DFT results

compound	symmetry	case	method	remark	result
cobalt indium selenide Co4InSe8	F-43m	tin replacing indium, substituted fraction x = 1/4	r2SCAN meta-GGA	-	lattice constant a 10.24 Å; mean distance from the doped site to its 4 nearest neighbours 2.537 Å; change in volume per atom 0.365 %
Hf2Ge	I4/mcm	-	r2SCAN meta-GGA	-	density of states within about 0.4 eV of the Fermi level 0.384 states/eV per atom
Hf-Ag-Zn compound Hf2AgZn2	P4/mbm	neutral interstitial nitrogen, 30-atom supercell, referenced to the pure elements	r²SCAN+SOC	doubtful: it includes the strain energy of another functional's geometry	formation energy -2.03 eV
Sc4AsSb2Bi	P2/m	-	HSE12	-	density of states within about 0.4 eV of the Fermi level 0.101 states/eV per atom
Li2MgGeTe4	I-4	iodine replacing tellurium, substituted fraction x = 1/16	r2SCAN meta-GGA	-	substitution energy -0.13 eV
Zr-Ta compound ZrTa2	Fd-3m	neutral antisite tantalum on the zirconium sublattice, 24-atom simulation cell, Zr-rich chemical potentials	DFT (PBEsol)	-	formation energy 0.12 eV
Bi4STe5	Cm	-	PET-MAD-S 1.6+D3(BJ) (machine-learned potential)	-	volume 33.5 Å³ per atom
vanadium palladium telluride VPd3Te8	C2/m	-	r2SCAN meta-GGA	not the ground state	lattice constant a 11.00 Å; lattice constant b 8.093 Å; lattice constant c 8.862 Å
FeAl	Imma	(010) surface, 8.0 Å film	r2SCAN meta-GGA	-	net magnetic moment 1.22 μB per atom
Zn-In compound Zn2In3	-	slab cut parallel to the (100) plane, thickness ~11 Å, Ga replacing the outermost In atoms	r2SCAN meta-GGA	doubtful	density of states within about 0.2 eV of the Fermi level 0.434 states/eV per atom
La-Pd-In compound LaPdIn4	Cmcm	(110) facet, film thickness 13.2 Å	r2SCAN meta-GGA	-	calculated band gap 0.00 eV
Hf-Ni-Cu-Al compound Hf2Ni3CuAl2	P3m1	(11-20) facet, film thickness 4.1 Å	DFT-LDA	doubtful: it includes the strain energy of another functional's geometry	surface energy 2.50 J/m²